DFT results

formula & space group & case & functional & computed band gap E$_g$ [eV] & experimental value \\
\hline
SnWSe$_4$ & #187 & - & PBE+D3(BJ) & 0.0 & - \\
NiCoRuSi$_6$ & #156 & at 1.5 GPa & GGA-PBE & 0.0 & - \\
RuP2 & Pnnm & on the lattice of RuAs2 & LDA & 0.4 & unstrained RuP2 (Pnnm): optical gap 1.0 eV (298 K, approximate, sintered sample, diffuse reflectance) \\
wurtzite MgS & P63mc & - & r²SCAN & 4.0 & - \\
Fe$_2$TeO$_6$ & #136 & no spin & GGA-PBE & 0.0 & - \\
rutile MgF$_2$ & #136 & -4.5% uniaxial strain along [100], other dimensions held & HSE06@PBE & 9.7 & unstrained MgF2 (P42/mnm): band gap 12.2 eV \\
cubic BaZrO3 & Pm-3m & started as Amm2 & GW (G0W0 from PBE) & 4.5 & band gap 5.3 eV (cubic perovskite) \\
Y$_2$Mg$_3$As$_4$ & #215 & -0.75% biaxial strain in the (001) plane & HSE06@PBE & 1.9 & - \\